Relaxed structures from a DFT study of B on Al's site at the As core of the perfect 60° dislocation in AlAs (F-43m)

They can include metastable forms and reference structures, such as a clean host or a free molecule. Learned potentials proposed many of the starting structures, and made any amorphous part.

The defect in the dipole's cell (Al287As288B, charge +2), relaxed in r2SCAN:
576
Lattice="18.933 -19.7561 -0.9002 22.6942 19.7561 0.4501 0 0 16.0645" pbc="T T T"
As 24.818 -0.433 -0.247
As 23.016 -3.703 0.002
Al 18.348 -2.869 -0.015
Al 25.328 -2.866 0.004
Al 23.19 -6.167 0.133
As 16.107 -3.75 0.08
B 11.561 -3.229 0.084
As 20.662 -16.867 0.212
Al 23.026 -16.023 0.219
As 23.198 -13.558 0.239
As 25.616 -10.27 0.229
Al 20.938 -9.452 0.218
As 20.88 -6.988 0.154
As 27.97 -6.914 0.193
Al 16.273 -6.204 0.213
As 30.357 -3.423 0.16
Al 16.136 -16.058 0.267
As 16.29 -13.602 0.322
Al 25.553 -12.758 0.264
Al 18.591 -12.748 0.264
As 18.633 -10.288 0.262
Al 27.959 -9.431 0.269
Al 30.31 -5.988 0.251
Al 14.078 -9.535 0.382
As 14.032 -7.111 0.386
As 11.783 -10.323 0.502
Al 32.904 -2.762 0.452
Al 9.501 -6.362 0.562
As 9.662 -3.93 0.567
As 40.486 -0.435 0.611
Al 35.977 0.43 0.646
As 7.175 -7.025 0.702
As 33.584 -0.365 0.707
As 36.524 2.85 0.782
Al 5.172 -2.839 0.871
Al 34.487 7.02 0.896
Al 32.186 3.936 0.95
As 32.167 6.337 1.002
As 5.771 -0.411 1.06
Al 8.178 0.421 1.144
Al 1.222 0.454 1.059
As 29.923 3.108 1.068
Al 29.862 10.301 1.093
As 8.852 2.807 1.155
Al 27.588 7.089 1.174
As 27.558 9.518 1.193
Al 11.352 3.526 1.338
As 11.327 6.046 1.269
As 25.332 6.195 1.301
Al 13.668 6.955 1.328
As 13.674 9.468 1.259
As 20.685 9.456 1.335
Al 16.025 10.286 1.321
Al 22.993 10.295 1.299
As 16.093 12.77 1.318
As 23.053 12.755 1.326
Al 25.357 13.611 1.279
Al 25.461 3.748 1.366
As 18.414 6.167 1.385
Al 20.727 6.995 1.368
Al 18.455 13.572 1.353
As 18.665 16.036 1.411
As 25.55 16.07 1.361
Al 21.042 16.887 1.414
As 16.256 2.871 1.469
As 23.217 2.865 1.473
Al 18.574 3.707 1.48
As 14.397 -0.471 1.629
As 28.26 -0.367 1.744
Al 16.667 0.43 1.669
Al 23.626 0.429 1.724
As 21.361 -0.431 1.751
As 12.574 -3.687 1.979
As 19.508 -3.707 2.019
Al 14.853 -2.898 1.99
Al 21.794 -2.872 1.983
Al 30.253 0.915 2.012
As 26.616 -3.651 2.055
Al 28.964 -2.763 2.103
Al 19.548 -16.031 2.23
Al 22.049 -12.735 2.25
As 22.105 -10.267 2.23
Al 24.434 -9.45 2.23
As 17.422 -7.007 2.225
As 24.399 -6.972 2.157
Al 19.704 -6.165 2.153
Al 26.727 -6.132 2.181
As 17.222 -16.904 2.262
As 19.724 -13.571 2.266
Al 15.193 -12.756 2.346
As 29.122 -10.31 2.296
Al 17.492 -9.461 2.273
As 31.483 -6.882 2.286
Al 12.811 -6.166 2.288
As 15.212 -10.318 2.376
Al 33.869 -6.133 2.422
Al 10.632 -9.528 2.516
As 34.04 -3.653 2.468
Al 36.48 -2.867 2.525
As 10.597 -7.112 2.566
As 37.038 -0.443 2.644
Al 39.412 0.421 2.63
Al 6.073 -6.205 2.736
Al 8.565 -3.096 2.678
As 6.234 -3.767 2.805
Al 32.659 0.691 2.753
Al 35.519 3.775 2.809
As 33.226 3.06 2.931
As 35.593 6.202 2.886
As 2.328 -0.404 3.05
Al 31.032 7.11 3.027
As 9.095 -0.72 3.067
Al 4.707 0.452 3.091
As 5.244 2.882 3.119
Al 28.775 3.906 3.103
As 31 9.524 3.082
Al 7.666 3.651 3.175
As 7.784 6.135 3.179
As 28.741 6.317 3.164
Al 26.421 10.322 3.216
Al 10.153 6.927 3.261
Al 24.178 7.016 3.314
As 17.199 9.461 3.336
As 24.135 9.468 3.297
Al 12.509 10.345 3.25
Al 19.531 10.281 3.344
As 26.463 12.765 3.263
Al 21.932 13.586 3.345
As 12.675 2.776 3.359
As 26.606 2.909 3.376
Al 15.008 3.682 3.443
As 14.89 6.157 3.355
As 21.893 6.167 3.378
Al 17.226 6.988 3.383
As 19.602 12.746 3.358
As 22.149 16.045 3.411
Al 24.486 16.921 3.386
As 19.766 2.868 3.51
Al 22.05 3.711 3.469
Al 13.182 0.338 3.575
As 17.863 -0.421 3.72
Al 20.146 0.422 3.714
Al 27.045 0.496 3.708
As 24.818 -0.429 3.772
As 16.004 -3.724 4.042
As 23.013 -3.7 4.019
Al 18.274 -2.864 3.975
Al 25.326 -2.862 4.021
Al 23.188 -6.164 4.149
As 20.669 -16.87 4.228
Al 23.036 -16.034 4.233
As 25.619 -10.277 4.248
Al 20.937 -9.448 4.234
As 20.877 -6.984 4.169
As 27.971 -6.916 4.212
Al 16.237 -6.173 4.209
As 30.356 -3.424 4.177
Al 11.629 -3.018 4.243
Al 16.137 -16.059 4.282
As 16.293 -13.605 4.338
As 23.203 -13.566 4.256
Al 25.56 -12.769 4.283
Al 18.591 -12.745 4.278
As 18.633 -10.284 4.277
Al 27.96 -9.435 4.288
As 13.96 -6.997 4.303
Al 30.31 -5.989 4.268
Al 14.048 -9.449 4.353
As 11.167 -0.64 4.392
As 11.775 -10.294 4.505
Al 32.903 -2.763 4.469
Al 9.457 -6.369 4.606
As 40.503 -0.435 4.625
As 7.143 -7.056 4.728
As 9.467 -3.979 4.702
As 33.582 -0.366 4.721
Al 35.975 0.43 4.66
As 36.525 2.85 4.797
Al 5.23 -2.845 4.856
Al 34.487 7.044 4.904
Al 32.187 3.946 4.964
As 32.169 6.349 5.013
As 5.809 -0.431 5.088
Al 8.249 0.334 5.101
Al 1.247 0.448 5.068
As 29.925 3.114 5.083
Al 29.844 10.284 5.112
As 8.87 2.758 5.169
Al 27.581 7.081 5.19
As 27.544 9.505 5.21
Al 11.358 3.497 5.326
As 11.332 6.03 5.284
As 25.326 6.189 5.317
Al 13.666 6.955 5.343
As 13.675 9.468 5.277
As 20.689 9.457 5.35
Al 16.025 10.287 5.338
Al 22.997 10.297 5.313
As 16.095 12.771 5.335
As 23.063 12.757 5.339
Al 25.37 13.613 5.289
Al 25.456 3.743 5.382
As 18.415 6.167 5.401
Al 20.727 6.995 5.384
Al 18.457 13.573 5.369
As 18.67 16.037 5.427
As 25.59 16.068 5.359
Al 21.049 16.887 5.429
As 16.253 2.866 5.484
As 23.211 2.862 5.489
Al 18.567 3.705 5.497
As 14.423 -0.49 5.661
Al 16.672 0.422 5.703
Al 23.611 0.425 5.737
As 21.34 -0.431 5.761
As 28.263 -0.365 5.759
As 19.473 -3.701 6.01
Al 21.768 -2.873 5.986
Al 30.255 0.92 6.027
As 26.614 -3.651 6.071
Al 14.906 -2.903 6.076
Al 28.963 -2.762 6.119
Al 19.548 -16.03 6.24
As 22.103 -10.266 6.244
Al 24.433 -9.449 6.243
As 17.398 -6.995 6.219
As 24.397 -6.971 6.172
Al 19.685 -6.158 6.158
Al 26.726 -6.131 6.196
As 17.222 -16.904 6.277
As 19.723 -13.57 6.279
Al 15.185 -12.733 6.341
Al 22.048 -12.734 6.26
As 15.191 -10.286 6.345
As 29.123 -10.322 6.313
Al 17.479 -9.45 6.278
As 31.483 -6.886 6.303
As 12.723 -3.85 6.286
Al 12.856 -6.27 6.37
Al 33.868 -6.135 6.438
Al 10.625 -9.538 6.536
As 34.039 -3.655 6.483
Al 36.479 -2.868 6.538
As 10.599 -7.13 6.588
Al 39.41 0.421 6.636
As 37.037 -0.444 6.655
Al 6.056 -6.218 6.761
Al 8.467 -3.096 6.774
Al 32.661 0.694 6.767
Al 35.519 3.782 6.819
As 6.159 -3.78 6.862
As 33.227 3.063 6.943
As 35.59 6.211 6.891
Al 31.029 7.102 7.043
As 2.341 -0.41 7.068
Al 4.728 0.435 7.099
As 5.25 2.869 7.136
Al 28.773 3.902 7.119
As 30.994 9.512 7.099
As 9.055 -0.731 7.176
Al 7.677 3.616 7.178
As 7.79 6.11 7.195
As 28.737 6.311 7.18
Al 26.413 10.314 7.234
Al 10.157 6.91 7.273
Al 24.174 7.011 7.33
As 24.128 9.462 7.314
Al 12.508 10.34 7.267
As 26.448 12.755 7.285
As 12.662 2.748 7.371
As 26.603 2.905 7.391
As 14.885 6.143 7.37
As 21.889 6.163 7.395
Al 17.22 6.98 7.398
As 17.197 9.455 7.352
Al 19.53 10.277 7.359
As 19.604 12.744 7.372
Al 21.935 13.584 7.357
As 22.163 16.043 7.419
Al 24.508 16.916 7.386
As 19.761 2.866 7.527
Al 14.994 3.663 7.455
Al 22.046 3.708 7.486
Al 13.148 0.305 7.581
Al 20.145 0.422 7.74
Al 27.041 0.492 7.72
As 17.866 -0.43 7.754
As 24.813 -0.432 7.782
As 22.997 -3.7 8.026
Al 18.317 -2.867 8.016
Al 25.315 -2.865 8.032
As 16.069 -3.735 8.106
As 20.665 -16.871 8.238
Al 23.031 -16.029 8.236
Al 20.929 -9.446 8.243
As 20.865 -6.981 8.175
As 27.97 -6.918 8.225
Al 16.258 -6.187 8.238
Al 23.179 -6.164 8.159
As 30.357 -3.425 8.192
Al 16.133 -16.049 8.29
As 16.283 -13.589 8.339
As 23.2 -13.563 8.266
Al 25.557 -12.77 8.287
Al 18.586 -12.741 8.289
As 18.623 -10.28 8.283
As 25.618 -10.278 8.259
Al 27.959 -9.437 8.3
Al 30.309 -5.99 8.283
Al 14.069 -9.514 8.381
As 14.011 -7.087 8.354
Al 11.632 -3.063 8.363
As 11.778 -10.315 8.519
Al 32.904 -2.762 8.483
As 11.155 -0.684 8.464
Al 9.455 -6.401 8.627
As 40.489 -0.438 8.633
As 7.137 -7.072 8.746
As 9.457 -4.011 8.743
As 33.584 -0.364 8.735
Al 35.977 0.432 8.673
As 36.524 2.853 8.808
Al 5.18 -2.847 8.899
Al 34.485 7.028 8.919
Al 32.186 3.937 8.979
As 32.167 6.338 9.029
As 5.787 -0.436 9.137
Al 1.224 0.449 9.066
As 29.924 3.105 9.096
Al 29.839 10.269 9.128
Al 8.235 0.324 9.2
As 8.859 2.745 9.209
Al 27.578 7.073 9.206
As 27.538 9.497 9.227
Al 11.346 3.467 9.338
As 11.331 6.008 9.305
As 25.323 6.185 9.333
As 13.673 9.458 9.293
Al 22.989 10.29 9.33
Al 25.356 13.605 9.308
Al 25.454 3.74 9.398
As 18.406 6.154 9.418
Al 13.662 6.942 9.357
Al 20.719 6.987 9.4
As 20.681 9.449 9.366
Al 16.023 10.281 9.353
As 23.051 12.75 9.358
As 16.093 12.766 9.35
Al 18.455 13.57 9.383
As 18.669 16.034 9.439
As 25.554 16.061 9.391
Al 21.048 16.884 9.435
As 16.238 2.844 9.501
As 23.211 2.858 9.505
Al 18.556 3.691 9.514
As 14.379 -0.521 9.719
Al 16.649 0.398 9.728
As 21.353 -0.436 9.776
As 28.259 -0.369 9.773
Al 23.619 0.423 9.753
Al 21.781 -2.877 10.014
Al 30.254 0.911 10.038
As 19.491 -3.708 10.053
As 26.612 -3.653 10.08
Al 14.928 -2.927 10.12
Al 28.961 -2.765 10.131
As 17.413 -7.007 10.248
As 24.393 -6.971 10.181
Al 19.697 -6.165 10.181
Al 26.723 -6.133 10.208
As 17.218 -16.899 10.287
Al 19.546 -16.03 10.252
As 19.719 -13.569 10.29
Al 22.044 -12.733 10.271
As 22.098 -10.265 10.254
As 29.121 -10.322 10.327
Al 17.485 -9.462 10.3
Al 24.429 -9.449 10.253
As 31.483 -6.887 10.318
As 12.769 -3.945 10.336
Al 15.19 -12.752 10.367
As 15.203 -10.313 10.384
Al 12.872 -6.358 10.387
Al 33.868 -6.136 10.453
As 34.04 -3.655 10.498
Al 10.625 -9.573 10.551
As 10.599 -7.168 10.604
Al 36.481 -2.868 10.552
As 37.036 -0.442 10.67
Al 39.409 0.423 10.65
Al 6.047 -6.236 10.776
Al 8.454 -3.144 10.796
Al 32.66 0.69 10.782
Al 35.519 3.774 10.836
As 6.141 -3.793 10.888
As 35.591 6.201 10.908
As 33.226 3.059 10.96
As 2.284 -0.407 11.076
Al 4.64 0.462 11.088
As 5.231 2.882 11.147
Al 28.773 3.893 11.134
Al 31.026 7.087 11.059
As 30.99 9.495 11.113
Al 7.655 3.642 11.188
As 7.779 6.127 11.207
As 28.734 6.302 11.195
As 9.027 -0.783 11.318
Al 10.15 6.911 11.281
Al 24.17 7.006 11.346
As 24.121 9.457 11.33
Al 12.507 10.338 11.281
Al 26.407 10.306 11.25
As 26.438 12.747 11.302
As 12.639 2.721 11.418
As 26.603 2.901 11.406
As 14.876 6.126 11.388
As 21.885 6.159 11.411
Al 17.213 6.969 11.415
As 17.19 9.445 11.368
Al 19.523 10.27 11.375
As 19.594 12.737 11.389
Al 21.924 13.579 11.374
As 22.136 16.039 11.439
Al 24.47 16.915 11.407
As 19.76 2.858 11.542
Al 14.993 3.645 11.478
Al 22.045 3.704 11.501
Al 13.258 0.331 11.716
Al 20.161 0.415 11.75
Al 27.044 0.49 11.737
As 17.886 -0.443 11.759
As 24.817 -0.434 11.799
As 23.015 -3.704 12.044
Al 25.328 -2.866 12.049
Al 18.31 -2.879 12.051
As 20.876 -6.988 12.196
As 27.969 -6.915 12.239
Al 23.187 -6.168 12.177
As 16.051 -3.751 12.162
As 30.356 -3.425 12.207
As 20.659 -16.867 12.256
Al 16.136 -16.058 12.31
Al 23.022 -16.022 12.255
As 23.195 -13.557 12.282
Al 25.55 -12.758 12.302
Al 18.589 -12.748 12.307
As 18.63 -10.288 12.304
As 25.614 -10.269 12.273
Al 20.935 -9.452 12.262
Al 27.957 -9.433 12.313
Al 16.267 -6.203 12.263
Al 30.309 -5.99 12.298
As 16.289 -13.602 12.364
Al 14.072 -9.526 12.413
As 14.017 -7.095 12.399
Al 11.681 -3.37 12.426
As 11.782 -10.329 12.539
Al 32.904 -2.763 12.499
As 11.277 -0.965 12.49
Al 9.444 -6.47 12.644
As 40.482 -0.434 12.655
Al 35.977 0.43 12.69
As 7.121 -7.1 12.76
As 9.424 -4.082 12.755
As 33.584 -0.366 12.752
As 36.524 2.85 12.827
Al 5.149 -2.854 12.909
Al 34.488 7.015 12.938
Al 32.186 3.934 12.997
As 32.167 6.334 13.048
As 5.663 -0.418 13.114
Al 1.217 0.454 13.096
As 29.923 3.105 13.115
Al 29.831 10.244 13.142
Al 8.028 0.385 13.181
As 8.819 2.76 13.216
Al 27.574 7.063 13.221
As 27.529 9.485 13.242
As 11.319 6.018 13.32
As 25.319 6.18 13.349
As 13.67 9.456 13.308
Al 22.987 10.288 13.347
Al 25.348 13.602 13.324
Al 11.322 3.487 13.367
Al 25.455 3.736 13.413
As 18.407 6.154 13.434
Al 13.659 6.94 13.374
Al 20.72 6.986 13.416
As 20.679 9.448 13.383
Al 16.02 10.279 13.369
As 23.044 12.748 13.374
As 16.09 12.765 13.366
Al 18.452 13.569 13.401
As 25.53 16.061 13.406
As 16.245 2.838 13.521
As 23.211 2.857 13.52
Al 18.563 3.693 13.53
As 18.663 16.034 13.458
Al 21.039 16.886 13.458
Al 16.727 0.402 13.744
As 14.471 -0.524 13.757
As 21.357 -0.437 13.794
As 28.261 -0.369 13.791
Al 23.623 0.422 13.77
Al 21.8 -2.876 14.027
As 19.517 -3.714 14.063
As 26.616 -3.652 14.101
Al 28.964 -2.764 14.149
Al 30.255 0.912 14.058
As 24.397 -6.971 14.202
Al 19.706 -6.172 14.201
Al 26.726 -6.132 14.226
Al 14.879 -2.959 14.173
As 17.219 -16.903 14.309
Al 19.546 -16.03 14.274
As 19.721 -13.57 14.311
Al 22.046 -12.733 14.293
As 22.102 -10.266 14.275
As 29.12 -10.312 14.342
Al 17.492 -9.47 14.32
Al 24.431 -9.448 14.274
As 17.424 -7.016 14.269
As 31.482 -6.884 14.333
Al 15.193 -12.758 14.389
As 15.208 -10.318 14.413
Al 12.882 -6.412 14.454
Al 33.867 -6.134 14.469
As 12.7 -3.999 14.544
As 34.038 -3.654 14.515
Al 10.626 -9.598 14.572
As 10.605 -7.199 14.619
Al 36.478 -2.867 14.572
As 37.035 -0.443 14.69
Al 39.407 0.422 14.674
Al 6.036 -6.25 14.786
Al 8.388 -3.164 14.768
Al 32.661 0.689 14.801
As 6.099 -3.812 14.899
Al 35.519 3.773 14.856
As 35.592 6.2 14.931
As 33.226 3.058 14.979
As 2.291 -0.403 15.106
Al 4.649 0.472 15.141
Al 31.024 7.085 15.078
As 30.987 9.492 15.132
As 11.226 -1.139 15.157
As 8.842 -0.755 15.179
As 5.228 2.893 15.167
Al 7.647 3.665 15.208
Al 28.772 3.895 15.152
As 7.775 6.144 15.223
As 28.732 6.303 15.213
Al 10.147 6.925 15.301
As 24.123 9.458 15.347
Al 12.508 10.343 15.296
Al 26.408 10.303 15.267
As 26.43 12.742 15.317
As 12.625 2.744 15.43
As 26.602 2.902 15.424
As 14.875 6.13 15.403
As 21.889 6.163 15.427
Al 17.215 6.972 15.431
Al 24.174 7.008 15.363
As 17.191 9.448 15.384
Al 19.525 10.273 15.392
As 19.595 12.74 15.406
Al 21.925 13.582 15.393
Al 24.472 16.919 15.434
Al 14.998 3.65 15.496
Al 22.052 3.709 15.516
As 22.138 16.042 15.458
As 19.769 2.866 15.558
Al 13.203 0.348 15.656
As 17.903 -0.433 15.792
Al 20.174 0.425 15.772
Al 27.045 0.491 15.755
